{"compound": "Ag2GaBS4", "space_group": "I-4", "system": "(100) surface, 5.5 Å film", "method": "DFT-HSE06", "mean nearest-neighbour distance [Å]": 2.092, "geometric slab thickness excluding atomic radii [Å]": 4.369, "shortest interatomic distance [Å]": 1.896}